According to ωB97M-V//ωB97X-D3(BJ), the gas-phase dissociation NiH(dmap)⁻ → Ni(dmap)⁻ + H (dmap: 1-dimethylamino-2-propoxo) (remark: not checked against measurements; a ground state's spin is unsure) has a dissociation energy at 0 K of 3.43 eV.

According to ωB97M-V//ωB97X-D3(BJ), the gas-phase dissociation Fe(OH)(Me-amd)⁻ (rearranged) → Fe(Me-amd) + OH⁻ (Me-amd: N,N'-dimethylacetamidinato) (remark: not checked against measurements; a ground state's spin is unsure) has a dissociation energy at 0 K of 3.36 eV.